compound  symmetry  theory  result
SrGdCuTeSe2  Cmcm  r²SCAN+rVV10  electron density of states mass 0.94 m_e; effective density of conduction states at 300 K 2.3e+19 per cm³; distance to the next conduction band of its spin 0.23 eV; hole mass 0.60 m_e; hole density of states mass 1.1 m_e; effective density of valence states at 300 K 3.1e+19 per cm³
ScZr2  Cmcm  DFT (r2SCAN)  electrons per atom (filled shells, Sc 3d) 1.8; band centre from the Fermi level (filled shells, Sc 3d) -1.10 eV; electrons per atom (filled shells, Zr 4d) 3.1; band centre from the Fermi level (filled shells, Zr 4d) -1.21 eV
Ti2Pd2Cu2GaAl  P-4m2  DFT (r2SCAN)  interband ε2 (0.5 eV) 4.6; interband ε2 (0.75 eV) 34; interband ε2 (1 eV) 44; interband ε2 (1.25 eV) 35; interband ε2 (1.5 eV) 22; interband ε2 (2 eV) 14
K3Ce2ZrSe6  C2/m  r²SCAN+rVV10  electron density of states mass 1.5 m_e; effective density of conduction states at 300 K 4.5e+19 per cm³; distance to the next conduction band of its spin 0.11 eV; hole mass 5.2 m_e; hole density of states mass 9.5 m_e; effective density of valence states at 300 K 7.4e+20 per cm³
BaPb2As2  R-3m  r²SCAN+rVV10  states at the Fermi level per eV per atom of its element (Ba 5d) 0.001; states at the Fermi level per eV per atom of its element (Pb 6s) 0.001; states at the Fermi level per eV per atom of its element (Pb 6p) 0.002; states at the Fermi level per eV per atom of its element (As 4s) 0.00; states at the Fermi level per eV per atom of its element (As 4p) 0.005
Fe2RhO6  P4_2/mnm  hybrid DFT (HSE06)  calculated gap of one spin 2.20 eV
HfTiZnGa  I-4m2  DFT (r2SCAN)  mean Bader charge (Hf) 0.98 e; mean Bader charge (Ti) 0.99 e; mean Bader charge (Zn) -0.87 e; mean Bader charge (Ga) -1.10 e
MnSnRuO6  P4_2nm  r²SCAN+U  mean Bader basin volume (Mn) 6.9 Å³; mean Bader basin volume (Sn) 9.7 Å³; mean Bader basin volume (Ru) 10.6 Å³; mean Bader basin volume (O) 11.5 Å³
KInS2  R-3m  DFT (r2SCAN)  electron density of states mass 0.30 m_e; effective density of conduction states at 300 K 4.2e+18 per cm³; distance to the next conduction band 2.01 eV; hole mass 0.91 m_e; hole density of states mass 5.6 m_e; effective density of valence states at 300 K 3.4e+20 per cm³
ordered Mg1.5Zn0.5Cu  P4/mmm  DFT (r2SCAN)  plasma frequency 8.00 eV; rms Fermi velocity 11.8 ×10⁵ m/s; resistivity times mean free path 9.57 ×10⁻¹⁶ Ω m²; lowest plasma frequency 7.87 eV; highest plasma frequency 8.06 eV; resistivity times mean free path along best axis 9.38 ×10⁻¹⁶ Ω m²
LuPtSn  P-62m  DFT (r2SCAN)  calculated band gap with spin-orbit coupling 0.00 eV
Y2Ni2Ge3  Cmcm  DFT (r2SCAN)  formation energy -0.76 eV/atom
CaAu2Sn  P6_3/mmc  DFT (r2SCAN)  electrons per atom (filled shells, Au 5d) 9.7; band centre from the Fermi level (filled shells, Au 5d) -4.79 eV; electrons per atom (filled shells, Sn 5s) 1.7; band centre from the Fermi level (filled shells, Sn 5s) -7.44 eV; electrons per atom (filled shells, Sn 5p) 3.2; band centre from the Fermi level (filled shells, Sn 5p) -3.06 eV
Pr2Co2Al  C2/c  DFT (r2SCAN)  width of hyperbolic range 0.00 eV; mean interband ε2 from 800 to 2500 nm 46
K3TlIn2Br6  C2/m  r²SCAN+rVV10  electron mass (at 19° from [10−1]) 0.66 m_e; electron mass (across that direction) 0.38 m_e
MnP4O11  P2_1/c  r²SCAN+U  electron density of states mass 0.55 m_e; effective density of conduction states at 300 K 1e+19 per cm³; distance to the next conduction band of its spin 0.89 eV; hole density of states mass 23 m_e; effective density of valence states at 300 K 2.7e+21 per cm³; distance to the next valence band of its spin 0.00 eV